{"formula": "V_N–H complex near the pseudomorphic Al0.25Ga0.75N/GaN(0001) interface", "case": "1.6 Å into the Al0.25Ga0.75N from interface 2, the N face, (000-1), of GaN against Al0.25Ga0.75N", "xc": "DFT (r2SCAN)", "remark": "one site in one model; a metastable level in HSE06; the same calculation in HSE06 missed its lab check", "energy of the +1/0 transition level relative to the valence-band edge of GaN [eV]": 1.48}
{"formula": "interstitial H near the SiO2/GaN(1-100) interface", "case": "amorphous SiO2 layer, 1.9 Å away from interface 2, bonded to 1 oxygen when the charge is +1 and to 1 silicon when it is -1", "xc": "HISS", "remark": "one site in one model; its depth differs with its charge; the same calculation in HSE06 missed its lab check", "energy of the +1/-1 transition level relative to the valence-band edge of GaN [eV]": 3.52}
{"formula": "N vacancy with added O near the interface of Si3N4 on the polar faces of GaN", "case": "amorphous Si3N4 on GaN(000-1) (N face), interface no. 2, 1.4 Å from the interface into the Si3N4", "xc": "hybrid DFT (HSE06)", "remark": "one site in one model; one charge is only metastable; this method missed its lab check", "energy of the +1/0 transition level relative to the valence-band edge of GaN [eV]": 3.68}
{"formula": "Si on Ga's site with added H near the interface of Al2O3 on GaN(0001)", "case": "3.5 Å into the GaN from interface 1, the Ga face, (0001), of GaN against Al2O3", "xc": "TASK", "remark": "one site in one model; one charge is only metastable; the passivant doesn't stay bonded at the defect; its depth differs with its charge; the same calculation in HSE06 missed its lab check", "energy of the +2/+1 transition level relative to the valence-band edge of GaN [eV]": 3.60}
{"formula": "an O vacancy near the interface of Al2SiO5 on GaN(0001)", "case": "1.1 Å into the amorphous Al2SiO5 from interface 2, the N face, (000-1), of GaN against Al2SiO5, at a site bonded to 2 Al + 1 Si", "xc": "HISS", "remark": "one site in one model; a metastable level in HSE06; the same calculation in HSE06 missed its lab check", "energy of the +1/0 transition level relative to the valence-band edge of GaN [eV]": 2.19}
{"formula": "interstitial H near the interface of HfO2 on GaN(0001)", "case": "1.3 Å into the amorphous HfO2 from interface 1, the Ga face, (0001), of GaN against HfO2, bonded to 1 O at charge +1, bonded to 2 Hf at charge -1", "xc": "HISS", "remark": "one site in one model; one charge is only metastable; the H stays a proton, with its electrons on the stack's own atoms; the same calculation in HSE06 missed its lab check", "energy of the +1/0 transition level relative to the valence-band edge of GaN [eV]": 4.62}
{"formula": "gallium vacancy in the vicinity of the interface between a pseudomorphic Al0.5Ga0.5N layer and GaN(0001)", "case": "GaN side of interface 2, the N-face (000-1) of GaN facing Al0.5Ga0.5N, 1.6 Å in, 4 N neighbours", "xc": "hybrid DFT (HSE06)", "remark": "one site in one model; a metastable level; a broken-symmetry spin state; this method missed its lab check", "energy of the +1/0 transition level relative to the valence-band edge of GaN [eV]": 0.69, "trap level (+1/0) below EC of GaN [eV]": 2.52, "energy of the +1/0 transition level relative to the valence-band edge of Al0.5Ga0.5N [eV]": 1.00, "trap level (+1/0) below EC of Al0.5Ga0.5N [eV]": 3.14}